An F atom (in CF; bonded to C) of reacted CF2 (split into CF (on Co) and F (on Co)) on bare Co(0001) (coverage 1.19 per nm²) was studied in RPBE ΔSCF on r2SCAN+rVV10 geometries (remark: not checked against measurements; other products may be lower), where its F 1s BE shift (after adding the work function of the surface without adsorbates, reference: F attached to C in CF2 vapor) equals -4.62 eV.
Within r2SCAN ΔSCF on r2SCAN+rVV10 geometries, an F atom (bonded to Hf of the surface) of reacted ClF3 (split into ClF2 (on Hf and O) and F (on Hf)) on hydroxylated monoclinic HfO2(001), with 7.6 bridging OH per nm² (coverage 0.95 per nm²) (remark: not checked against measurements; other products may be lower) is found to have a F 1s CLS relative to gas-phase ClF3 (F bonded to Cl, averaged over 3 atoms) of -4.51 eV, a F 1s CLS, initial-state component, relative to F bonded to Cl in ClF3(g), 3-atom mean of -3.42 eV and a screening contribution to the F 1s CLS with respect to F bonded to Cl in ClF3(g), averaged over 3 such reference atoms of -1.09 eV.
Within HSE06 ΔSCF on r2SCAN+rVV10 geometries, an F atom (bonded to Si of the surface; F-surface Si 1.57 Å) of reacted MoF6 (split into F3Mo (on N) and 3 × F (on Si)) on clean (0001) surface of β-Si3N4 (coverage 0.67 per nm²) (remark: not checked against measurements; the surface is metastable, as it has a lower form; other products may be lower) is found to have a F 1s BE shift (reference: F attached to Mo in MoF6 vapor) of -1.63 eV.
An F atom (bonded to C; one of 6 alike) of intact adsorbed hexafluoroacetylacetone (enol) on fluorinated wurtzite ZnO(10-10), with 11.9 F per nm² (coverage 0.75 per nm²) was studied in r2SCAN ΔSCF on r2SCAN+rVV10 geometries (remark: not checked against measurements; the surface is metastable, as it has a lower form; at best metastable, as a reacted form is lower; a bond of the surface opens), where its core-level F 1s binding-energy shift relative to F bonded to C in gaseous Hhfac, a mean over 6 such atoms equals 0.08 eV, its initial-state part of the F 1s shift (relative to F bonded to C in gaseous Hhfac, a mean over 6 such atoms) equals 0.95 eV and its final-state (screening) part of the F 1s shift (relative to F bonded to C in gaseous Hhfac, a mean over 6 such atoms) equals -0.87 eV.
Within PBEsol ΔSCF on r2SCAN+rVV10 geometries, an F atom (in F4S, which has no bond to the surface; bonded to S; one of 2 alike) of reacted SF6 (split into F4S (with no bond to the surface) and 2 × F (on Si)) on Si0.5Ge0.5(100) with Si–OH and Ge–H on every dimer, alternating sides along the dimer row (coverage 0.82 per nm²) (remark: not checked against measurements; one random arrangement of the alloy; other products may be lower; less sure, as electrons probably drifted into a level that the hole pulls down) is found to have a F 1s BE shift (reference: F attached to S in SF6 vapor) of -2.15 eV.
Within RPBE ΔSCF on r2SCAN+rVV10 geometries, an F atom (in F4W; bonded to W, and to Al of the surface; one of 3 alike) of the adsorbed product of the step WF5* → WF4* + F* (earlier: WF6 dissociates at its bond to F) on adsorbate-free Al (111) facet (coverage 0.91 per nm²) (remark: not checked against measurements; not fully relaxed in its magnetic state; may be in another magnetic state; the product may have lower forms) is found to have a F 1s BE shift (after adding the work function of the surface without adsorbates, reference: F attached to W in WF6 vapor) of -3.70 eV.